First-principles data

triclinic Cd7SnS2Se6 (P1), neutral V_Cd defect (site 5 of 7), 32 atoms per supercell, pure elements as reference
functional: DFT (PBEsol)
formation energy E_f: 1.32 eV

monoclinic Cd7HgSe7Te (Cm), neutral V_Se defect (site 7 of 7), 32 atoms per supercell, pure elements as reference
functional: r2SCAN meta-GGA
formation energy E_f: 3.11 eV

famatinite-type In3GaAs4 (I-42m), neutral Ga vacancy, 32-atom cell, from the pure elements
functional: DFT (PBEsol)
formation energy E_f: 3.13 eV

Mo6BiSe8 (R-3), neutral Mo vacancy, 30-atom cell, from the pure elements
functional: HSE06 hybrid DFT
remark: doubtful: it includes the strain energy of another functional's geometry
formation energy E_f: 2.17 eV

rhombohedral MgTi2C (R-3m), neutral Mg_Ti defect, 28 atoms per supercell, pure elements as reference
functional: DFT (PBEsol)
formation energy E_f: 1.88 eV

trigonal MgCd2Zn3Se6 (P3m1), neutral V_Se defect (site 2 of 6), 36 atoms per supercell, pure elements as reference
functional: HSE06 hybrid DFT
remark: doubtful: it includes the strain energy of another functional's geometry
formation energy E_f: 2.57 eV

Pb7S4Se3 (Cm), neutral Se vacancy (site 2 of 3), 42-atom cell, from the pure elements
functional: r²SCAN+rVV10
remark: doubtful: it includes the strain energy of another functional's geometry
formation energy E_f: 2.67 eV

rhombohedral Ta5W2 (R-3m), neutral Ta_W defect, 28-atom host supercell, W-rich regime
functional: OFR2
remark: doubtful: it includes the strain energy of another functional's geometry
formation energy E_f: 0.33 eV

orthorhombic Au2AgIn2 (Pmmn), neutral V_Au defect (next to 2 Ag and 6 In), 30 atoms per supercell, pure elements as reference
functional: HSE06 hybrid DFT
remark: doubtful: it includes the strain energy of another functional's geometry
formation energy E_f: 1.02 eV

PtSeTe (P21/m), neutral Pt-on-Te antisite, 24-atom cell, from the pure elements
functional: DFT (PBEsol)
formation energy E_f: 1.06 eV

MgIn5Se8 (I-4m2), neutral In vacancy (6-fold site), 28-atom cell, from the pure elements
functional: r2SCAN meta-GGA
formation energy E_f: 2.00 eV

trigonal Zr6CoSe2 (P31m), neutral V_Zr defect (11-fold site), 27 atoms per supercell, pure elements as reference
functional: PET-OMat-S (machine-learned potential)
formation energy E_f: 1.76 eV

rhombohedral Na2LiTlCl6 (R3), neutral V_Na defect (site 1 of 2), 40 atoms per supercell, pure elements as reference
functional: SevenNet-0 (machine-learned potential)
formation energy E_f: 4.00 eV

orthorhombic Hf5ZrC3N3 (Amm2), neutral V_C defect (next to 6 Hf), 24 atoms per supercell, pure elements as reference
functional: PET-OMat-S (machine-learned potential)
formation energy E_f: 1.96 eV

rhombohedral Ti4WAl2C3 (R3m), neutral V_Ti defect (site 3 of 4), 40 atoms per supercell, pure elements as reference
functional: r²SCAN+SOC
remark: doubtful: it includes the strain energy of another functional's geometry
formation energy E_f: 5.77 eV

tetragonal Sr2Au (I4/mcm), neutral Sr_Au defect, 24-atom host supercell, Au-rich regime
functional: r²SCAN+D4
formation energy E_f: 3.70 eV

orthorhombic Cd5S2Te3 (Imm2), neutral V_Te defect (site 1 of 2), 30 atoms per supercell, pure elements as reference
functional: r²SCAN+SOC
remark: doubtful: it includes the strain energy of another functional's geometry
formation energy E_f: 2.68 eV

trigonal Sc7Hf2 (P-31m), neutral H_i defect, 27-atom host supercell, Sc-rich regime
functional: rev-vdW-DF2
remark: doubtful: it includes the strain energy of another functional's geometry
formation energy E_f: -0.83 eV

W2Mo2Ir3Pt (Pmm2), neutral Pt-on-Mo antisite, 32-atom cell, from the pure elements
functional: N12
remark: doubtful: it includes the strain energy of another functional's geometry
formation energy E_f: 0.46 eV

tetragonal VNi2Al (P4/mmm), neutral v_V defect, 32 atoms per supercell, pure elements as reference
functional: r2SCAN meta-GGA
formation energy E_f: 2.30 eV

hexagonal SrZnSi (P63/mmc), neutral V_Sr defect, 24 atoms per supercell, pure elements as reference
functional: AM05
remark: doubtful: it includes the strain energy of another functional's geometry
formation energy E_f: 3.43 eV

cubic RhZn7 (Fm-3m), neutral V_Zn defect (next to 12 Zn), 32-atom host supercell, Rh-rich regime
functional: mBEEF
remark: doubtful: it includes the strain energy of another functional's geometry
formation energy E_f: -0.40 eV

monoclinic ScIn2GaO6 (Cm), neutral V_O defect (next to 3 In and 2 Sc), 30 atoms per supercell, pure elements as reference
functional: HSE06 hybrid DFT
remark: doubtful: it includes the strain energy of another functional's geometry
formation energy E_f: 4.62 eV

hexagonal AgCuGa (P-6m2), neutral Ag_Cu defect, 36 atoms per supercell, pure elements as reference
functional: r²SCAN+D3(BJ)
formation energy E_f: 0.09 eV

tetragonal Nb3Mo (P4/mmm), neutral V_Mo defect, 32-atom host supercell, Mo-rich regime
functional: HSE06 hybrid DFT
remark: doubtful: it includes the strain energy of another functional's geometry
formation energy E_f: 3.28 eV

rhombohedral Ca2LaFeO6 (R-3), neutral H_i defect, 40 atoms per supercell, pure elements as reference
functional: DFT (PBEsol)
remark: not the ground state
formation energy E_f: -0.84 eV

tetragonal ZrCrB (P4/nmm), neutral V_Cr defect, 24 atoms per supercell, pure elements as reference
functional: OFR2
formation energy E_f: 2.85 eV

tetragonal TiWPt2Si4 (P4/mmm), neutral Ti_Pt defect (next to 2 Pt, 8 Si and 4 W), 32 atoms per supercell, pure elements as reference
functional: DFT (PBEsol)
formation energy E_f: 0.86 eV

CoAu3Al6 (P3m1), neutral Au vacancy (next to 8 Al and 3 Au), 40-atom cell, from the pure elements
functional: DFT (PBEsol)
remark: doubtful
formation energy E_f: 1.30 eV

Mg2SnSiN4 (P21), neutral Mg vacancy (site 2 of 2), 32-atom cell, from the pure elements
functional: DFT (PBEsol)
formation energy E_f: 6.60 eV

orthorhombic Mg5AuZn2 (Fmmm), neutral Au_i defect, 32 atoms per supercell, pure elements as reference
functional: DFT (PBEsol)
formation energy E_f: 0.03 eV

trigonal Pb3Zr2TiO9 (P3m1), neutral V_Zr defect (site 2 of 2), 30 atoms per supercell, pure elements as reference
functional: HSE06 hybrid DFT
remark: doubtful: it includes the strain energy of another functional's geometry
formation energy E_f: 16.15 eV